{"compound": "ScGe2SbTe5", "space_group": "P3m1", "system": "In substituting for Ge (site 2 of 2), 1 in 8", "method": "DFT (LDA)", "remark": "doubtful", "net spin moment of the cell [μB]": 0.000, "largest spin moment on one atom [μB]": 0.000}
{"compound": "wurtzite cadmium(II) telluride", "system": "(112̄0) surface plane, 11.5 Å thick", "method": "optB88-vdW", "electron affinity [eV]": 4.10, "experimental value": "CdTe (cubic, F-43m): electron affinity = 4.28 eV"}